DFT results

Calculations on an isolated slab with 6 metal-atom layers built from bulk ferroelectric Pca21 Hf0.5Zr0.5O2 in the (001) orientation (polar axis c, Hf and Zr in alternate planes, 1×2 cell, with 3 × (F⁻ added on the positive face and O replaced by F on the negative face) per 53 Å² cell) with r²SCAN+rVV10 (remark: not checked against measurements; it may have no barrier to the lower form; only metastable) yield an effective coordination number (ECoN) of cation layer 1 from the positive polar face of 5.8, an effective coordination number (ECoN) of cation layer 2 from the positive polar face of 6.7, an effective coordination number (ECoN) of cation layer 3 from the positive polar face of 6.7, an effective coordination number (ECoN) of cation layer 4 from the positive polar face of 6.7, an effective coordination number (ECoN) of cation layer 5 from the positive polar face of 6.6 and an effective coordination number (ECoN) of cation layer 6 from the positive polar face of 5.7. Calculations on a freestanding HfO2 membrane with (-111) faces and 6 cation layers, derived from the monoclinic P21/c polymorph (bare) with r²SCAN+rVV10 (remark: not checked against measurements) yield an ECN of cation layer 1 from each surface, averaged over the two sides of 5.8, an ECN of cation layer 2 from each surface, averaged over the two sides of 6.8 and an ECN of cation layer 3 from each surface, averaged over the two sides of 6.8. Calculations on a free-standing (100) film of 6 cation layers cut from non-polar orthorhombic (Pbcn) ZrO2 (indexed on a 5.0 × 5.6 × 5.2 Å cell, in-plane lattice relaxed, with areas as cut, bare) with r²SCAN+rVV10 (remark: not checked against measurements; the Pbcn crystal isn't quite a minimum; the film left that phase as it relaxed, and what it became depends on the search) yield an ECoN in cation layer 1 (numbered from the side with the higher vacuum level) of 5.1, an ECoN in cation layer 2 (numbered from the side with the higher vacuum level) of 6.0, an ECoN in cation layer 3 (numbered from the side with the higher vacuum level) of 6.8, an ECoN in cation layer 4 (numbered from the side with the higher vacuum level) of 6.8, an ECoN in cation layer 5 (numbered from the side with the higher vacuum level) of 6.8 and an ECoN in cation layer 6 (numbered from the side with the higher vacuum level) of 5.4.